Task: estimate the HSE06-D3(BJ)//r2SCAN+rVV10 with a ωB97M-V cluster correction result for the etch step (*O)3SiF + HF(g) → (*O)2SiF2 + *OH (HF breaking the Si-O back bond) on (101) surface of α-cristobalite SiO2 with 4.9 fluorine atoms per square nanometer (computational cell spanning 1.63 nm² in the surface plane) (remark: not checked against measurements).
Answer: reactant adsorption energy (negative if bound) -0.18 eV and energy change on forming the product from the separated reactants 0.14 eV

Q: What does r2SCAN ΔSCF give for a pair made of a silicon substitutional on yttrium and the oxygen self-interstitial in cubic Y2O3 [Ia-3] (charge +1, on the Y site with 6 O at 2.25 to 2.33 Å, atom: Si with 4 O at 1.65 to 1.75 Å, part of the defect) (remark: such values missed their lab check; the frozen core may make Si's shifts 10 to 20% too large)?
A: The Si 2p binding energy minus that of silicon substituting for yttrium in charge state +1 is 0.51 eV, the Si 2p initial-state CLS vs. Si_Y (q = +1) is 0.51 eV and the final-state contribution to the Si 2p core-level shift relative to Si on the Y site in charge state +1 is 0.00 eV.

Task: estimate the scalar-relativistic LDA result for an isolated neutral F–Br atom pair (most stable electronic state found, E = 0 for the dissociated atoms) (remark: not checked against measurements).
Answer: pair potential V(r) at r = 0.45 Å 872.6 eV, pair potential V(r) at r = 0.5 Å 645.0 eV, pair potential V(r) at r = 0.6 Å 372.8 eV, pair potential V(r) at r = 0.7 Å 219.7 eV, pair potential V(r) at r = 0.8 Å 126.3 eV and pair potential V(r) at r = 0.9 Å 70.92 eV

Q: What does HSE06 on r2SCAN geometries give for an In atom (bonded to 5 O and 1 H; to 6 O without the defect; 1.97 Å from the defect) at an O vacancy holding two H (charge 0; as two H on metals; the missing O was bonded to 4 In; nearest metals In at 2.0 Å, In at 2.2 Å, In at 2.3 Å, In at 2.6 Å and In at 3.7 Å) in a-In2O3 (remark: such values missed their lab check, which had only other elements; a learned potential made the glass; the sign means little, as η is near 1)?
A: The ¹¹⁵In quadrupolar coupling constant C_Q is -257 MHz.